MnB (space group I41/amd)
functional: r²SCAN
shear elastic modulus: 199 GPa
elastic modulus (E): 472 GPa

HfMnSn2 (space group C2/m)
functional: r²SCAN
D_calc: 8.75 g/cm^3
energy relative to competing phases: 106 meV atom⁻¹
E_coh: 4.14 eV atom⁻¹
electronic density of states at the Fermi level N(EF): 0.55 per eV per atom

Li4Mn3Sn2O9 (space group P63cm)
functional: r2SCAN+U
energy gain of the lowest magnetic state found (collinear or noncollinear) over the trial's own order: 22.2 meV per magnetic atom
non-collinear energy gain ΔE at fixed cell and atomic positions: 25.3 meV per magnetic atom
angle between the nearest non-collinear spins: 120 degrees
noncollinear stabilization energy relative to the most stable collinear configuration: 19.9 meV per magnetic atom
noncoplanar stabilization energy relative to the most stable coplanar or collinear spin configuration: 0.0 meV per magnetic atom
EFM − E_min (minimum over collinear and non-collinear orders): 207 meV per magnetic atom

Fr2KSb (space group F-43m)
functional: r2SCAN+rVV10, under hydrostatic pressure
bulk modulus from hydrostatic compression: 14 GPa